| Formula | Symmetry | System | Theory | Result |
|---|---|---|---|---|
| MgCo2O4 | P4122 | - | r²SCAN+U | max. atomic moment 2.83 μ_B; net magnetization 0.00 T; E(lowest non-FM order) − E(FM) -34 meV per magnetic atom |
| yttrium bismuth oxide YBi3O6 | Im-3m | - | r2SCAN meta-GGA | average volume per atom 16.6 Å³/atom |
| potassium silicide KSi | P-43n | - | derived from HSE06, and from the study of doping limits (r²SCAN, against HSE06's band edges) | doping-limit window width 1.79 eV |
| sodium beryllium nitride NaBeN | P6_3/mmc | (0001) surface | r2SCAN meta-GGA | surface energy γ 0.98 J/m^2 |
| Fe2NiSi3 | P212121 | - | r2SCAN meta-GGA | max. atomic moment 1.23 μ_B; net magnetization 0.00 T; absolute value of the spin polarization at EF 0.00 %; E(lowest non-FM order) − E(FM) -8 meV per magnetic atom |
| Ca3Pd15Bi2 intermetallic | P-6m2 | - | r2SCAN meta-GGA | B0 122 GPa |
| V2W10N13 | P4/mbm | neutral N vacancy, N-rich | r2SCAN meta-GGA | energy of formation 0.82 eV |
| copper zinc aluminum selenide CuZn2AlSe4 | I-42m | - | HSE06 hybrid DFT | average volume per atom 22.5 Å³/atom |